Computed values

Task: estimate the rev-vdW-DF2 result for Li2Bi2O2SSe (P4mm, No. 99).
Answer: mean electron effective mass 0.27 electron masses

Q: What does r2SCAN give for lithium aluminum diselenide (LiAlSe2) (I-42d, No. 122)?
A: The mean electron effective mass is 0.40 electron masses.

Experimentally, SiO2 (amorphous) has an electron mass of 0.5 m_e (film, tunnelling effective mass, thermally grown thin oxide, Fowler-Nordheim tunnelling).
Task: estimate the WC result for low cristobalite (silicon dioxide).
Answer: mean electron effective mass 0.54 electron masses

Q: What does r2SCAN give for Sr2AlGaSn2H2 (P3m1, No. 156)?
A: The mean electron effective mass is 0.26 electron masses.

Task: estimate the TASK result for ZnAg2SiTe3S (P1).
Answer: mean electron effective mass 0.20 electron masses

Q: What does PBEsol give for Al4B3As7 (R3m, No. 160) (on the lattice of Ga4B3As7)?
A: The mean electron effective mass is 0.13 electron masses.

Q: What does mBJ give for Hg2BiSbO6 (R-3)?
A: The mean electron effective mass is 0.52 electron masses.

Q: What does r2SCAN give for MgCu2TiS4 (I-4) (remark: doubtful)?
A: The mean electron effective mass is 1.47 electron masses.

Task: estimate the r2SCAN+rVV10 result for C5FeO5 (C2/c, No. 15).
Answer: mean electron effective mass 3.72 electron masses

Task: estimate the PBEsol result for YAuSnS3 (Cmcm, No. 63) (+0.75% biaxial strain in the (001) plane).
Answer: mean electron effective mass 0.36 electron masses

Q: What does r2SCAN+rVV10 give for In2PbCl2Br2 (C2/m) (-1.2% biaxial strain in the (001) plane)?
A: The mean electron effective mass is 0.63 electron masses.

Task: estimate the rev-vdW-DF2 result for KHCl2 (I4/mcm, No. 140).
Answer: mean electron effective mass 0.42 electron masses

Q: What does mTASK give for C8H6N2S6 (P21/c, No. 14) (at 0.5 GPa)?
A: The mean electron effective mass is 0.84 electron masses.

Q: What does PBEsol give for MgWN2 (P63/mmc) (+1% biaxial strain in the (0001) plane) (remark: doubtful: two programs disagree under PBEsol)?
A: The mean electron effective mass is 0.45 electron masses.

Task: estimate the PBEsol result for CsLiSn4Cl10 (I422).
Answer: mean electron effective mass 0.57 electron masses

As measured, MoSe2 (P63/mmc) has an electron mass of 0.8 m_e (monolayer).
Q: What does HSE06 give for molybdenum(IV) selenide (MoSe2) (P-6m2, No. 187) (at 2 GPa)?
A: The mean electron effective mass is 0.53 electron masses.